Calculated properties

We ran r²SCAN+rVV10 shifted to the HSE06 gap on orthorhombic BaSrPb<sub>2</sub>Br<sub>8</sub> (Pmmm, no. 47) and found that its onset of direct absorption at 1 per μm is 3.76 eV, its calculated onset above band gap is 0.23 eV, its onset of direct absorption at 10 per μm is 4.62 eV, its direct absorption at 589 nm is 0.00 per μm and its efficiency of an ideal solar cell 0.5 μm thick by direct absorption is 0.4 %.

We ran r²SCAN+U on monoclinic SrNiSi<sub>2</sub>O<sub>6</sub> (C2/c, no. 15) and found that its bulk modulus is 128 GPa.

We ran r2SCAN on orthorhombic Zr<sub>3</sub>CuO (Cmcm, no. 63) and found that its states at the Fermi level is 0.74 per eV per atom.

When cubic Ba<sub>2</sub>BiIrO<sub>6</sub> (Fm-3m, no. 225) is calculated with r2SCAN, the mean Bader charge (Ba) is 1.60 e, the mean Bader charge (Bi) is 2.01 e, the mean Bader charge (Ir) is 2.02 e and the mean Bader charge (O) is -1.20 e.